First-principles data

[PBEsol ΔSCF on HSE06+D3(BJ) geometries] amorphous HfO2 on monolayer WS2, O atom (bonded to 4 Hf at 2.08 to 2.41 Å; 4.6 Å from the defect's centre; 5.2 Å into the amorphous HfO2 from the other interface) at an O vacancy (charge +2; 4.2 Å into the amorphous HfO2 from the interface) in a stack (remark: atoms' shifts narrowly missed their lab check; one small model of the interface): core-level O 1s binding-energy shift (relative to the same atom without the defect) = 0.46 eV, initial-state part of the O 1s shift (relative to the same atom without the defect) = 0.62 eV, final-state (screening) part of the O 1s shift (relative to the same atom without the defect) = -0.16 eV
[r²SCAN ΔSCF on HSE06 geometries] amorphous SiO2 film on amorphous InGaZnO4, O atom (bonded to 1 N at 1.47 Å, 1 Ga at 1.93 Å and 1 In at 2.25 Å; bonded to the added N; 1.6 Å into the amorphous InGaZnO4 from the interface) at an O vacancy with added N (charge +1; 0.3 Å into the amorphous InGaZnO4 from the interface) in a stack (remark: atoms' shifts narrowly missed their lab check; one small model of the interface; includes a wider rearrangement of the stack): core-level O 1s binding-energy shift (relative to the mean line inside the amorphous InGaZnO4 without the defect) = 1.53 eV
[r²SCAN ΔSCF] amorphous indium gallium zinc oxide with an atomic ratio of In:Ga:Zn = 1:2:1, O atom (neighbours Ga at 1.80 Å (which has 4 O), Zn at 1.91 Å (4 O), Ga at 1.97 Å (4 O); 2.47 Å from the defect) at interstitial H (charge -1; as H on metal; nearest metals Ga at 1.6 Å, Zn at 2.1 Å, In at 2.8 Å, Zn at 3.0 Å and Zn at 3.2 Å) (remark: not checked against measurements; a learned potential made the glass; usually not the lowest form at this charge; without the cell's charged background, about 0.2 eV higher per unit of positive charge): core-level O 1s binding-energy shift (relative to its element's mean in the defect-free film) = -0.22 eV
[HSE06 ΔSCF on r²SCAN geometries] non-crystalline Ga2O3, O atom (neighbours Ga at 1.83 Å (which has 4 O), Ga at 1.88 Å (4 O), Ga at 2.02 Å (4 O); H at 2.23 Å; 2.1 Å from the defect) at an O vacancy holding one H (charge +1; as H on metal; the missing O was bonded to 3 Ga; nearest metals Ga at 1.7 Å, Ga at 1.9 Å, Ga at 2.3 Å, Ga at 3.0 Å and Ga at 3.7 Å) (remark: not checked against measurements; a learned potential made the glass; without the cell's charged background, about 0.2 eV higher per unit of positive charge): core-level O 1s binding-energy shift (relative to its element's mean in the defect-free film) = 0.19 eV
[PBEsol ΔSCF on r²SCAN geometries] zinc-blende GaAs (F-43m), Mg on Ga's site next to O on As's site, charge -2, atom: O with 2 Ga at 1.92 Å and 1 Mg at 1.99 Å, part of the defect (remark: such values missed their lab check; one k-point can split like atoms by about 0.3 eV; less sure, as charge may have moved towards the hole): core-level O 1s binding-energy shift (relative to O on As's site at charge +1) = -1.23 eV
[r²SCAN ΔSCF] amorphous indium gallium zinc oxide with an atomic ratio of In:Ga:Zn = 2:3:1, O atom (neighbours Ga at 1.83 Å (which has 4 O), Zn at 1.89 Å (5 O), In at 2.16 Å (5 O); 2.97 Å from the defect) at an O vacancy (charge 0; the missing O was bonded to 2 In and 1 Ga; nearest metals Ga at 1.5 Å, In at 2.4 Å, In at 2.5 Å, Zn at 2.9 Å and Ga at 2.9 Å) (remark: not checked against measurements; a learned potential made the glass): core-level O 1s binding-energy shift (relative to its element's mean in the defect-free film) = -0.71 eV
[LAK ΔSCF on r²SCAN geometries] amorphous indium gallium zinc oxide with an atomic ratio of In:Ga:Zn = 2:1:3, O atom (neighbours Zn at 1.90 Å (which has 4 O), Zn at 1.97 Å (4 O), Zn at 1.99 Å (4 O), In at 2.17 Å (5 O); 2.78 Å from the defect) at an O vacancy holding one H (charge -1; as H on metal; the missing O was bonded to 1 In, 1 Ga and 1 Zn; nearest metals Zn at 1.7 Å, Ga at 1.7 Å, In at 2.3 Å, In at 2.8 Å and Zn at 3.2 Å) (remark: not checked against measurements; a learned potential made the glass; it may ionize in a larger cell; metals trap two of the electrons, and in HSE06 such forms are almost never as stable as charge +1; without the cell's charged background, about 0.2 eV higher per unit of positive charge): core-level O 1s binding-energy shift (relative to its element's mean in the defect-free film) = -0.48 eV
[r²SCAN ΔSCF on HSE06 geometries] SiO2 on (1-100) 4H-SiC, O atom (bonded to 2 Si at 1.63 to 1.65 Å with an angle of 123°; 3.4 Å from the defect's centre; 0.3 Å into the amorphous SiO2 from the interface) at interstitial H (charge 0; spin moment 1 μB; 0.1 Å into the 4H-SiC from the interface) in a stack (remark: atoms' shifts narrowly missed their lab check; one small model of the interface; the mean of any spin-split line): core-level O 1s binding-energy shift (relative to the mean line inside the amorphous SiO2 without the defect) = -0.65 eV